DFT results

[r2SCAN+rVV10] tetragonal AuRb4BrCl2 (space group I4/mmm): energy separation between the two highest valence bands = 1.00 eV
[r2SCAN] BaAg4S3 (space group Cmcm): energy separation between the two highest valence bands = 0.20 eV
[r2SCAN+rVV10] triclinic C11H12Cl2N2OS2 (space group P-1): energy separation between the two highest valence bands = 0.05 eV
[r2SCAN] monoclinic RhCoTi2Sb2 (space group Pm): energy separation between the two highest valence bands = 0.00 eV
[r2SCAN+rVV10] Sr3TeS2 (space group P-3m1): energy separation between the two highest valence bands = 0.00 eV
[r2SCAN+rVV10] C16H28Mg3N2O24 (space group P-1): energy separation between the two highest valence bands = 0.01 eV
[r2SCAN+rVV10] trigonal In4MgS7 (space group P-3m1): energy separation between the two highest valence bands = 0.12 eV
[r2SCAN+rVV10] orthorhombic ZrNa2Rb2Te4 (space group C222): energy separation between the two highest valence bands = 0.67 eV
[r2SCAN+rVV10] monoclinic AcPm2Cs3Te6 (space group C2/m): energy separation between the two highest valence bands = 0.00 eV
[r2SCAN+rVV10] monoclinic ordered Sr0.5Ca0.5PbBr4 (space group P2/m): energy separation between the two highest valence bands = 0.00 eV
[r2SCAN+rVV10] triclinic C18H32CdN6O6S2 (space group P-1): energy separation between the two highest valence bands = 0.01 eV
[r2SCAN] orthorhombic PdZnSr2O5 (space group Cmc21): energy separation between the two highest valence bands = 0.02 eV
[r2SCAN] trigonal SrSbAsO6 (space group P312): energy separation between the two highest valence bands = 0.04 eV
[r2SCAN] orthorhombic ZrHo2S5 (space group Pnma): energy separation between the two highest valence bands = 0.11 eV
[r2SCAN+rVV10] monoclinic C8H16CuIN4S2 (space group C2/c): energy separation between the two highest valence bands = 0.00 eV
[r2SCAN] monoclinic CsCO3 (space group P21/c): energy separation between the two highest valence bands = 0.00 eV
[r2SCAN+rVV10] monoclinic GaBeKBr4 (space group P21/m): energy separation between the two highest valence bands = 0.00 eV
[r2SCAN+rVV10] orthorhombic ZrCaSe3 (space group Pnma): energy separation between the two highest valence bands = 0.03 eV
[r2SCAN] tetragonal CaB2C2 (space group I4/mcm): energy separation between the two highest valence bands = 0.73 eV
[r2SCAN+rVV10] trigonal InSrNaCl6 (space group P-31c): energy separation between the two highest valence bands = 0.00 eV
[r2SCAN] monoclinic MnNaO4 (space group P21/c): energy separation between the two highest valence bands = 0.00 eV
[r2SCAN] orthorhombic Ni3Rb2Se4 (space group Fddd): energy separation between the two highest valence bands = 0.00 eV
[r2SCAN+rVV10] monoclinic ordered RbHg0.5Cd0.5Br3 (space group C2/m): energy separation between the two highest valence bands = 0.15 eV
[r2SCAN+rVV10] Sr5CaTe6 (space group C2/m): energy separation between the two highest valence bands = 0.00 eV
[r2SCAN+rVV10] tetragonal Ca3Fr4Cl10 (space group I4/mmm): energy separation between the two highest valence bands = 0.00 eV
[r2SCAN] orthorhombic UKSbO6 (space group Ima2): energy separation between the two highest valence bands = 0.01 eV
[r2SCAN] monoclinic YTbO2Te (space group P21/m): energy separation between the two highest valence bands = 0.22 eV
[r2SCAN+rVV10] triclinic C9H10N2S (space group P-1): energy separation between the two highest valence bands = 0.00 eV
[r2SCAN] Na4Al3Si3O12Cl (space group P-43n): energy separation between the two highest valence bands = 0.00 eV
[r2SCAN+rVV10] monoclinic Sr5BaTe6 (space group C2/m): energy separation between the two highest valence bands = 0.00 eV
[r2SCAN+rVV10] triclinic C8H8ClCuN2 (space group P-1): energy separation between the two highest valence bands = 0.16 eV
[r2SCAN] Suzuki phase MgLi6Br8: energy separation between the two highest valence bands = 0.00 eV